When interstitial O near the interface of amorphous HfO2 on monolayer WS2 (0.1 Å into the monolayer WS2 from interface 1, bonded to 1 S at charge 0, bonded to 1 H + 1 Hf at charge -2) is calculated with r²SCAN+rVV10 (remark: one site in one model; the defect moves or rebonds away from this site; its depth differs with its charge; the same calculation in HSE06 missed its lab check), the effective Hubbard correlation energy U of the defect at charge -1 is -1.66 eV.